First-principles data

The (101̄0) surface plane of Sc₃Rh₂In₃ (P6̄2m, #189) (film 6.4 angstroms in thickness) was studied in HSE06 (remark: doubtful: it includes the strain energy of another functional's geometry), where its surface energy equals 1.53 J/m².
Within HSE06+D3(BJ), an atomically thin sheet of PtPdSe₄ (C2/m, #12) (1L) is found to have a computed smallest direct gap of 1.601 eV.
The (100) surface plane of Cs₄TeHI (I4mm, #107) (film 11.3 angstroms in thickness) was studied in HSE06, where its ionization potential equals 3.05 eV.
The (112̄0) surface plane of Cs₃Rb₂CuSb₂ (R3̄m, #166) (film 12.5 angstroms in thickness) was studied in r2SCAN, where its electron affinity equals 1.54 eV.
A neutral In-on-Nb antisite in a sheet of InNbO3 (30-atom cell) was studied in HISS (remark: doubtful), where its electron affinity equals 5.05 eV.
The (101̄0) surface plane of MgY₂Rh₃ (P3̄m1, #164) (film 8.1 angstroms in thickness) was studied in HISS (remark: doubtful: it includes the strain energy of another functional's geometry), where its surface energy equals 1.62 J/m².
Within r2SCAN+rVV10+SOC, a neutral vacancy on the Ag sublattice (next to 8 Ag and 4 Al) in Ag₆InAl (P4/mmm, #123) (32-atom supercell) is found to have a density of states within about 0.4 eV of the Fermi level of 0.307 states/eV per atom.
Within optB88-vdW, Nb substituting for Zr (8-fold site) in Zr5Ge4 (P63/mcm) (1 in 20) (remark: doubtful: it includes the strain energy of another functional's geometry) is found to have a substitution energy of 0.46 eV.